amorphous Ga-Zn oxide (Ga:Zn = 1:5), O atom (neighbours Zn at 1.91 Å (which has 4 O), Zn at 1.99 Å (4 O), Zn at 2.02 Å (5 O), Zn at 2.03 Å (4 O); 3.3 Å from the defect) at an O vacancy (charge 0; the missing O was bonded to 2 Ga and 1 Zn; nearest metals Ga at 1.3 Å, Ga at 1.5 Å, Zn at 2.6 Å, Zn at 3.1 Å and Zn at 3.1 Å), 1 eV broadening, energy scale calibrated to ZnO's measured peak | LAK with a full core hole on r²SCAN geometries (remark: not checked against measurements; a learned potential made the glass) | O K-edge XAS peak cross-section (1st of 2 peaks) 1.18 Mb | cross section at the 2nd of 2 maxima in the O K-edge NEXAFS 0.45 Mb
amorphous gallium zinc oxide with an atomic Ga:Zn ratio of 1:2, O atom (neighbours Ga at 1.85 Å (which has 4 O), Zn at 1.93 Å (4 O), Zn at 1.94 Å (4 O)), defect-free, quenched sample 7, 1 eV broadening, energy scale calibrated to ZnO's measured peak | LAK with a full core hole on r²SCAN geometries (remark: not checked against measurements; a learned potential made the glass) | O K-edge XAS peak cross-section (1st of 2 peaks) 1.21 Mb | cross section at the 2nd of 2 maxima in the O K-edge NEXAFS 0.49 Mb
amorphous gallium zinc oxide with an atomic Ga:Zn ratio of 2:1, O atom (neighbours Ga at 1.81 Å (which has 4 O), Ga at 1.86 Å (4 O), Zn at 1.91 Å (4 O)), defect-free, quenched sample 7, 1 eV broadening, energy scale calibrated to ZnO's measured peak | r²SCAN with a full core hole (remark: not checked against measurements; a learned potential made the glass) | O K-edge XAS peak cross-section (1st of 2 peaks) 1.39 Mb | cross section at the 2nd of 2 maxima in the O K-edge NEXAFS 0.56 Mb
amorphous In-Ga oxide (In:Ga = 2:1), O atom (neighbours Ga at 1.84 Å (which has 4 O), In at 2.18 Å (6 O), In at 2.20 Å (5 O); 2.19 Å from the defect) at an O vacancy (charge +2; the missing O was bonded to 2 In and 1 Ga; nearest metals In at 2.0 Å, In at 2.1 Å, Ga at 2.4 Å, In at 2.9 Å and Ga at 3.4 Å), 1 eV broadening, energy scale calibrated to ZnO's measured peak | r²SCAN with a full core hole (remark: not checked against measurements; a learned potential made the glass; includes a lasting rearrangement of the glass) | O K-edge XAS peak cross-section (1st of 2 peaks) 1.17 Mb | cross section at the 2nd of 2 maxima in the O K-edge NEXAFS 0.76 Mb
amorphous InGaZnO4 of low density (4.75 g/cm³), O atom (neighbours Zn at 1.94 Å (which has 4 O), Zn at 1.94 Å (4 O), Zn at 1.98 Å (4 O), Zn at 2.05 Å (4 O)), defect-free, quenched sample 4, 1 eV broadening, energy scale calibrated to ZnO's measured peak | r²SCAN with half a core hole (remark: not checked against measurements; a learned potential made the glass) | O K-edge XAS peak cross-section (1st of 3 peaks) 0.93 Mb | cross section at the 2nd of 3 maxima in the O K-edge NEXAFS 1.05 Mb | O K-edge absorption cross section at the 3rd of 3 peaks 0.53 Mb
amorphous indium zinc oxide with an atomic In:Zn ratio of 2:1, O atom (neighbours In at 2.05 Å (which has 4 O), In at 2.16 Å (6 O), In at 2.38 Å (6 O), In at 2.41 Å (6 O); 1.82 Å from the defect) at an O vacancy (charge +2; the missing O was bonded to 3 In; nearest metals In at 2.2 Å, In at 2.4 Å, In at 2.6 Å, In at 3.2 Å and Zn at 3.3 Å), 1 eV broadening, energy scale calibrated to ZnO's measured peak | r²SCAN with a full core hole (remark: not checked against measurements; a learned potential made the glass) | O K-edge XAS peak cross-section (1st of 2 peaks) 1.17 Mb | cross section at the 2nd of 2 maxima in the O K-edge NEXAFS 0.60 Mb
amorphous gallium zinc oxide with an atomic Ga:Zn ratio of 1:1, O atom (of a hydroxyl; neighbours Ga at 1.88 Å (which has 4 O), Zn at 2.00 Å (5 O); H at 0.966 Å; 0.97 Å from the defect) at interstitial H (charge +1; as a hydroxyl; nearest metals Ga at 2.4 Å, Zn at 2.4 Å, Ga at 3.0 Å, Zn at 3.1 Å and Zn at 3.5 Å), 1 eV broadening, energy scale calibrated to ZnO's measured peak | r²SCAN with a full core hole (remark: not checked against measurements; a learned potential made the glass) | O K-edge XAS peak cross-section (1st of 2 peaks) 1.57 Mb | cross section at the 2nd of 2 maxima in the O K-edge NEXAFS 0.52 Mb
amorphous In-Ga oxide (In:Ga = 1:5), O atom (of a hydroxyl; neighbours Ga at 1.88 Å (which has 5 O), Ga at 1.88 Å (4 O); H at 0.971 Å; 0.97 Å from the defect) at interstitial H (charge +1; as a hydroxyl; nearest metals Ga at 2.4 Å, Ga at 2.5 Å, Ga at 2.7 Å, Ga at 2.7 Å and In at 3.5 Å), 1 eV broadening, energy scale calibrated to ZnO's measured peak | LAK with a full core hole on r²SCAN geometries (remark: not checked against measurements; a learned potential made the glass; includes a lasting rearrangement of the glass) | peak photoabsorption cross section in the single-peaked O K-edge spectrum 1.62 Mb
amorphous indium zinc oxide with an atomic In:Zn ratio of 1:2, O atom (neighbours Zn at 1.96 Å (which has 4 O), Zn at 1.98 Å (4 O), Zn at 1.99 Å (4 O), In at 2.09 Å (5 O)), defect-free, quenched sample 4, 1 eV broadening, energy scale calibrated to ZnO's measured peak | r²SCAN with half a core hole (remark: not checked against measurements; a learned potential made the glass) | O K-edge XAS peak cross-section (1st of 3 peaks) 0.92 Mb | cross section at the 2nd of 3 maxima in the O K-edge NEXAFS 1.13 Mb | O K-edge absorption cross section at the 3rd of 3 peaks 1.08 Mb
amorphous In-Ga-Zn oxide (In:Ga:Zn = 2:1:3), O atom (neighbours Ga at 1.93 Å (which has 4 O), Zn at 1.97 Å (4 O), Ga at 2.01 Å (5 O), Zn at 2.19 Å (5 O)), defect-free, quenched sample 2, 1 eV broadening, energy scale calibrated to ZnO's measured peak | r²SCAN with a full core hole (remark: not checked against measurements; a learned potential made the glass) | O K-edge XAS peak cross-section (1st of 2 peaks) 1.77 Mb | cross section at the 2nd of 2 maxima in the O K-edge NEXAFS 0.70 Mb
amorphous In-Ga-Zn oxide (In:Ga:Zn = 2:1:2), O atom (of a hydroxyl; neighbours Zn at 2.03 Å (which has 4 O), In at 2.15 Å (6 O), In at 2.29 Å (6 O); H at 1.011 Å; 1.01 Å from the defect) at interstitial H (charge +1; as a hydroxyl; nearest metals In at 2.6 Å, Zn at 2.7 Å, In at 2.7 Å, Ga at 2.7 Å and In at 3.0 Å), 1 eV broadening, energy scale calibrated to ZnO's measured peak | r²SCAN with half a core hole (remark: not checked against measurements; a learned potential made the glass) | O K-edge XAS peak cross-section (1st of 2 peaks) 0.85 Mb | cross section at the 2nd of 2 maxima in the O K-edge NEXAFS 1.60 Mb
a-InGaZnO (In:Ga:Zn = 10:1:1), mean spectrum of 56 random O atoms, defect-free, 1 eV broadening, energy scale calibrated to ZnO's measured peak | r²SCAN with a full core hole (remark: not checked against measurements; a learned potential made the glass) | O K-edge XAS peak cross-section (1st of 2 peaks) 0.93 Mb | cross section at the 2nd of 2 maxima in the O K-edge NEXAFS 0.71 Mb